Q: What does PBEsol ΔSCF on r2SCAN+rVV10 geometries give for a surface Ru atom (bonded to 9 Ru, and to Cl and Ti of the adsorbate; 1.2 Å below the adsorbate-free surface's top heavy atom) beside intact adsorbed TiCl4 on Ru(0001), with a quarter layer of O in hcp hollows (2×2) (coverage 0.99 per nm²) (remark: its lab check passed, but had no case like this; partly dissociated, with a bond stretched by over 18%; at best metastable, as a reacted form is lower; a bond of the surface opens)?
A: The binding energy of the Ru 3d5/2 photoemission line (zero at the Fermi level, calibrated using one measured line) is 279.81 eV and the Ru 3d5/2 core-level shift with respect to the substrate line is -0.18 eV.